Simulation summary

Task: estimate the PET-MAD, harmonic (on a structure that the potential relaxed and DFT didn't) result for BaGeNi<sub>2</sub>P in Pnma.
Answer: lowest Γ-point optical phonon frequency from a machine-learned potential (negative if imaginary) 43 1/cm, maximum phonon frequency at Γ from a machine-learned interatomic potential (no NAC) 391 1/cm, lowest phonon frequency at cell-doubling wavevectors from a machine-learning potential (negative if imaginary) 25 1/cm, largest imaginary phonon frequency from a machine-learning potential (given as negative, 0 if none) 0 1/cm, highest phonon frequency from a machine-learned interatomic potential 396 1/cm and MLIP-predicted mean phonon wavenumber 182 1/cm

Q: What does PET-OMat, harmonic, on a structure that the potential relaxed and DFT didn't give for LiO<sub>3</sub>Os in Im-3?
A: The lowest Γ-point optical phonon frequency from a machine-learned potential (negative if imaginary) is -136 1/cm, the maximum phonon frequency at Γ from a machine-learned interatomic potential (no NAC) is 681 1/cm, the lowest phonon frequency at cell-doubling wavevectors from a machine-learning potential (negative if imaginary) is -134 1/cm, the largest imaginary phonon frequency from a machine-learning potential (given as negative, 0 if none) is -136 1/cm and the highest phonon frequency from a machine-learned interatomic potential is 687 1/cm.

Task: estimate the PET-MAD, harmonic (on a structure that the potential relaxed and DFT didn't) result for Ba(OH)2·H2O in Pm.
Answer: lowest Γ-point optical phonon frequency from a machine-learned potential (negative if imaginary) 111 1/cm, maximum phonon frequency at Γ from a machine-learned interatomic potential (no NAC) 3828 1/cm, lowest phonon frequency at cell-doubling wavevectors from a machine-learning potential (negative if imaginary) 33 1/cm, largest imaginary phonon frequency from a machine-learning potential (given as negative, 0 if none) 0 1/cm, highest phonon frequency from a machine-learned interatomic potential 3829 1/cm and MLIP-predicted mean phonon wavenumber 948 1/cm

Task: estimate the PET-OMat, harmonic (on a structure that the potential relaxed and DFT didn't) result for F<sub>6</sub>FeNaPd in P312.
Answer: lowest Γ-point optical phonon frequency from a machine-learned potential (negative if imaginary) 94 1/cm, maximum phonon frequency at Γ from a machine-learned interatomic potential (no NAC) 465 1/cm, lowest phonon frequency at cell-doubling wavevectors from a machine-learning potential (negative if imaginary) -6 1/cm and highest phonon frequency from a machine-learned interatomic potential 492 1/cm

Task: estimate the PET-OMat, harmonic, on a structure that the potential relaxed and DFT didn't result for Cu<sub>2</sub>MnO<sub>4</sub> in Imma.
Answer: lowest Γ-point optical phonon frequency from a machine-learned potential (negative if imaginary) 123 1/cm, maximum phonon frequency at Γ from a machine-learned interatomic potential (no NAC) 570 1/cm, lowest phonon frequency at cell-doubling wavevectors from a machine-learning potential (negative if imaginary) 56 1/cm, largest imaginary phonon frequency from a machine-learning potential (given as negative, 0 if none) 0 1/cm, highest phonon frequency from a machine-learned interatomic potential 570 1/cm and MLIP-predicted mean phonon wavenumber 314 1/cm

Q: What does PET-MAD, harmonic (on a structure that the potential relaxed and DFT didn't) give for C<sub>2</sub>Cl<sub>5</sub>N in P2<sub>1</sub>/m?
A: The lowest Γ-point optical phonon frequency from a machine-learned potential (negative if imaginary) is 5 1/cm, the maximum phonon frequency at Γ from a machine-learned interatomic potential (no NAC) is 2196 1/cm, the lowest phonon frequency at cell-doubling wavevectors from a machine-learning potential (negative if imaginary) is 5 1/cm, the largest imaginary phonon frequency from a machine-learning potential (given as negative, 0 if none) is 0 1/cm, the highest phonon frequency from a machine-learned interatomic potential is 2199 1/cm and the MLIP-predicted mean phonon wavenumber is 349 1/cm.

Q: What does a learned potential, harmonic, on a structure that the potential relaxed and DFT didn't give for CoCs<sub>2</sub>O<sub>3</sub> in C2/m?
A: The lowest Γ-point optical phonon frequency from a machine-learned potential (negative if imaginary) is 18 1/cm, the maximum phonon frequency at Γ from a machine-learned interatomic potential (no NAC) is 707 1/cm, the lowest phonon frequency at cell-doubling wavevectors from a machine-learning potential (negative if imaginary) is -5 1/cm and the highest phonon frequency from a machine-learned interatomic potential is 736 1/cm.

Task: estimate the PET-MAD, harmonic (on a structure that the potential relaxed and DFT didn't) result for Te11Cl2 in C2.
Answer: lowest Γ-point optical phonon frequency from a machine-learned potential (negative if imaginary) 17 1/cm, maximum phonon frequency at Γ from a machine-learned interatomic potential (no NAC) 295 1/cm, lowest phonon frequency at cell-doubling wavevectors from a machine-learning potential (negative if imaginary) 6 1/cm, largest imaginary phonon frequency from a machine-learning potential (given as negative, 0 if none) 0 1/cm, highest phonon frequency from a machine-learned interatomic potential 295 1/cm and MLIP-predicted mean phonon wavenumber 96 1/cm

Q: What does PET-MAD, harmonic (on a structure that the potential relaxed and DFT didn't) give for F<sub>8</sub>PbZr in Pc?
A: The lowest Γ-point optical phonon frequency from a machine-learned potential (negative if imaginary) is 83 1/cm, the maximum phonon frequency at Γ from a machine-learned interatomic potential (no NAC) is 620 1/cm, the lowest phonon frequency at cell-doubling wavevectors from a machine-learning potential (negative if imaginary) is 31 1/cm, the largest imaginary phonon frequency from a machine-learning potential (given as negative, 0 if none) is 0 1/cm, the highest phonon frequency from a machine-learned interatomic potential is 629 1/cm and the MLIP-predicted mean phonon wavenumber is 281 1/cm.

Task: estimate the PET-MAD, harmonic (on a structure that the potential relaxed and DFT didn't) result for AgKSe in P4/nmm (element: Ag).
Answer: lowest Γ-point optical phonon frequency from a machine-learned potential (negative if imaginary) 51 1/cm, maximum phonon frequency at Γ from a machine-learned interatomic potential (no NAC) 140 1/cm, lowest phonon frequency at cell-doubling wavevectors from a machine-learning potential (negative if imaginary) 23 1/cm, largest imaginary phonon frequency from a machine-learning potential (given as negative, 0 if none) 0 1/cm, highest phonon frequency from a machine-learned interatomic potential 167 1/cm and MLIP-predicted mean phonon wavenumber 97 1/cm

Q: What does PET-OMAD, harmonic (on a structure that the potential relaxed and DFT didn't) give for BKSe<sub>3</sub> in Cc?
A: The lowest Γ-point optical phonon frequency from a machine-learned potential (negative if imaginary) is 15 1/cm, the maximum phonon frequency at Γ from a machine-learned interatomic potential (no NAC) is 662 1/cm, the lowest phonon frequency at cell-doubling wavevectors from a machine-learning potential (negative if imaginary) is -12 1/cm, the largest imaginary phonon frequency from a machine-learning potential (given as negative, 0 if none) is -12 1/cm and the highest phonon frequency from a machine-learned interatomic potential is 662 1/cm.

Q: What does PET-MAD, harmonic, on a structure that the potential relaxed and DFT didn't give for LuO<sub>2</sub>Rb in R-3m (element: Lu)?
A: The lowest Γ-point optical phonon frequency from a machine-learned potential (negative if imaginary) is 70 1/cm, the maximum phonon frequency at Γ from a machine-learned interatomic potential (no NAC) is 470 1/cm, the lowest phonon frequency at cell-doubling wavevectors from a machine-learning potential (negative if imaginary) is 41 1/cm, the largest imaginary phonon frequency from a machine-learning potential (given as negative, 0 if none) is 0 1/cm, the highest phonon frequency from a machine-learned interatomic potential is 509 1/cm and the MLIP-predicted mean phonon wavenumber is 235 1/cm.

Task: estimate the PET-OMat, harmonic (on a structure that the potential relaxed and DFT didn't) result for Ba2Ni3C6 in P-3m1.
Answer: lowest Γ-point optical phonon frequency from a machine-learned potential (negative if imaginary) 39 1/cm, maximum phonon frequency at Γ from a machine-learned interatomic potential (no NAC) 1468 1/cm, lowest phonon frequency at cell-doubling wavevectors from a machine-learning potential (negative if imaginary) 17 1/cm, largest imaginary phonon frequency from a machine-learning potential (given as negative, 0 if none) 0 1/cm, highest phonon frequency from a machine-learned interatomic potential 1468 1/cm and MLIP-predicted mean phonon wavenumber 503 1/cm

Task: estimate the a learned potential, harmonic, on a structure that the potential relaxed and DFT didn't result for B<sub>2</sub>CaO<sub>4</sub> in C2/c.
Answer: lowest Γ-point optical phonon frequency from a machine-learned potential (negative if imaginary) 116 1/cm, maximum phonon frequency at Γ from a machine-learned interatomic potential (no NAC) 1516 1/cm, lowest phonon frequency at cell-doubling wavevectors from a machine-learning potential (negative if imaginary) 72 1/cm, largest imaginary phonon frequency from a machine-learning potential (given as negative, 0 if none) 0 1/cm, highest phonon frequency from a machine-learned interatomic potential 1647 1/cm and MLIP-predicted mean phonon wavenumber 599 1/cm

Task: estimate the a learned potential, harmonic, on a structure that the potential relaxed and DFT didn't result for AgLa<sub>3</sub>S<sub>7</sub>Sn in P6<sub>3</sub>.
Answer: lowest Γ-point optical phonon frequency from a machine-learned potential (negative if imaginary) 32 1/cm, maximum phonon frequency at Γ from a machine-learned interatomic potential (no NAC) 409 1/cm, lowest phonon frequency at cell-doubling wavevectors from a machine-learning potential (negative if imaginary) 29 1/cm, largest imaginary phonon frequency from a machine-learning potential (given as negative, 0 if none) 0 1/cm, highest phonon frequency from a machine-learned interatomic potential 416 1/cm and MLIP-predicted mean phonon wavenumber 188 1/cm

Q: What does PET-MAD, harmonic (on a structure that the potential relaxed and DFT didn't) give for B<sub>3</sub>Ta in C2/m?
A: The lowest Γ-point optical phonon frequency from a machine-learned potential (negative if imaginary) is 114 1/cm, the maximum phonon frequency at Γ from a machine-learned interatomic potential (no NAC) is 930 1/cm, the lowest phonon frequency at cell-doubling wavevectors from a machine-learning potential (negative if imaginary) is 34 1/cm, the largest imaginary phonon frequency from a machine-learning potential (given as negative, 0 if none) is 0 1/cm, the highest phonon frequency from a machine-learned interatomic potential is 932 1/cm and the MLIP-predicted mean phonon wavenumber is 504 1/cm.